With LAK on r2SCAN geometries, we obtain for an O atom (bonded to 1 In, 1 Ga and 1 Zn; 3.10 Å from the defect) at interstitial H (charge +1; as a hydroxyl; nearest metals In at 2.6 Å, In at 2.7 Å, In at 2.7 Å, Zn at 2.7 Å and Zn at 3.6 Å) in amorphous InGaZnO4 of low density (5.24 g/cm³) (remark: such values missed their lab check; a learned potential made the glass) a ¹⁷O NMR quadrupolar coupling parameter C_Q of 4.00 MHz.